- monoclinic Li2PbRuF8 (C2/m, no. 12): r2SCAN formation energy -2.5 eV/atom
- monoclinic FrCuCl3 (C2/c, no. 15): r2SCAN+rVV10 hole mass (at 23° from [10−1]) 2.4 m_e, hole mass (at 12° from [101]) 10 m_e
- LaPd2SnBi (P4/nmm): r2SCAN plasma frequency 4.56 eV, rms Fermi velocity 6.95 ×10⁵ m/s, resistivity times mean free path 16.9 ×10⁻¹⁶ Ω m², lowest plasma frequency 3.88 eV, highest plasma frequency 4.87 eV, resistivity times mean free path along best axis 14.5 ×10⁻¹⁶ Ω m²
- NdCu2In (Fm-3m): r2SCAN states at the Fermi level 0.32 per eV per atom
- KTbP4O12 (P21): HSE06 (remark: 4f levels left out) calculated band gap 7.4 eV
- rhombohedral CsAtCl6 (R-3m, no. 166): r2SCAN+rVV10 distance to the next valence band 0.21 eV
- monoclinic CoNiSn2 (P2/m, no. 10): r2SCAN bulk modulus 117 GPa
- monoclinic Na3Sc2IrO6 (C2/m, no. 12): HSE06 calculated band gap 4.2 eV
- CsAgPuSe3 (Cmcm): r2SCAN+rVV10 distance to the next valence band of its spin 0.17 eV
- monoclinic Tl2F5 (C2/c, no. 15): r2SCAN width of hyperbolic range 0.07 eV, mean interband ε2 from 800 to 2500 nm 0.91
- monoclinic strontium tantalum oxynitride (Cc, no. 9): r2SCAN mean Bader basin volume (Sr) 15.9 Å³, mean Bader basin volume (Ta) 9.3 Å³, mean Bader basin volume (O) 13.0 Å³, mean Bader basin volume (N) 14.4 Å³
- rhombohedral Mg9Si5 (R-3c, no. 167): r2SCAN formation energy -0.1 eV/atom
- M-antimony(III) oxyfluoride: r2SCAN+rVV10 calculated least direct gap with spin-orbit coupling 3.60 eV
- orthorhombic Pd3Au4Zn2 (Immm, no. 71): r2SCAN permittivity at 633 nm (ε1) -9.2, permittivity at 633 nm (ε2) 14
- orthorhombic C4H6FeO6 (P2_12_12_1, no. 19): r2SCAN+U+rVV10 mean Bader charge (Fe) 1.55 e, mean Bader charge (H) 0.36 e, mean Bader charge (C) 0.98 e, mean Bader charge (O) -1.27 e
- tetragonal SrPtSnSi2 (I4mm, no. 107): r2SCAN field gradient Vzz (Sr) 0.95 ×10²¹ V/m², field gradient's asymmetry (Sr) 0.00, quadrupole coupling size (Sr) 7.00 MHz, highest NQR line (Sr) 1.17 MHz, field gradient Vzz (Sn) -9.52 ×10²¹ V/m², field gradient's asymmetry (Sn) 0.00